DFT results

rhombohedral NbKO3, ε_[1-100] = -1.5%, uniaxial by DFT (PBEsol) -> lowest optical phonon at the zone centre (negative if imaginary) 99.81 cm⁻¹, mean electronic relative permittivity 5.530, long-wavelength refractive index (mean over directions) 2.352; vs measured: unstrained NbKO3 (Amm2): electronic permittivity = 4.5 (single crystal, at 1060 nm, square of refractive index at 1.06 um), refractive index = 2.2912 (single crystal, at 600 nm)
Ba2ZrSnO6 [Fm-3m], at 1.5 GPa by DFT (r2SCAN) -> lowest optical phonon at the zone centre (negative if imaginary) 80.32 cm⁻¹, mean electronic relative permittivity 4.270, long-wavelength refractive index (mean over directions) 2.066, birefringence (extraordinary less ordinary index) 0.000